According to r2SCAN+rVV10, La6Co2Pt (space group P-31m) has an ε″ (interband, 0.5 eV) of 62, an ε″ (interband, 0.75 eV) of 43, an ε″ (interband, 1 eV) of 39, an ε″ (interband, 1.25 eV) of 34, an ε″ (interband, 1.5 eV) of 24 and an ε″ (interband, 2 eV) of 14. According to r2SCAN+rVV10, K2Zn2BiAs (space group P-6m2) has an ε″ (interband, 3 eV) of 11 and an ε″ (interband, 5 eV) of 4.5. According to r2SCAN meta-GGA, MgPd2Zn3 (space group C2/c) has an ε″ (interband, 3 eV) of 10 and an ε″ (interband, 5 eV) of 5.4. At the r2SCAN meta-GGA level, Zn<sub>2</sub>LaAs<sub>2</sub> (space group P-3m1) shows an ε″ (interband, 3 eV) of 14 and an ε″ (interband, 5 eV) of 11.